We ran DFT-r2SCAN on YMgZn4 (F-43m, No. 216) and found that its formation energy from the elements is -0.26 eV atom⁻¹. We ran DFT-r2SCAN on TlAcBi2O6 (R3) and found that its formation energy from the elements is -1.69 eV atom⁻¹. We ran DFT-r2SCAN on CaHfIr2 (P4/mmm, No. 123) and found that its intensity reflection coefficient at 450 nm is 36 %, its intensity reflection coefficient at 550 nm is 50 %, its intensity reflection coefficient at 633 nm is 59 % and its intensity reflection coefficient at 650 nm is 60 %. We ran DFT-r2SCAN on CsBaPO4 (Pnma) and found that its cesium 5p occupation number per atom is 5.9, its occupied Cs 5p band centre relative to the VBM is -6.18 eV, its barium 5p occupation number per atom is 5.9, its occupied Ba 5p band centre relative to the VBM is -10.55 eV, its phosphorus 3p occupation number per atom is 1.1 and its occupied P 3p band centre relative to the VBM is -4.23 eV.